Simulation summary

Within RPBE at r2SCAN's lattice, a Ga dopant on a Si site complexed with a H interstitial defect in zinc-blende Si0.5Ge0.5 (an ordered alloy, charge 0, Cs symmetry) is found to have a H-Ge bond distance at the defect in the 64-site cell with one k-point of 1.598 Å.
Within DFT (r2SCAN), a F interstitial defect complexed with a H interstitial defect in α-germanium (at the measured lattice, charge 0, C3v symmetry) (remark: the structure may be metastable in r2SCAN) is found to have a minimum H-Ge bond distance at the defect in the 64-site cell with one k-point of 1.557 Å, a F-Ge bond distance at the defect in the 64-site cell with one k-point of 1.894 Å and a net spin magnetic moment of 0 μ_B.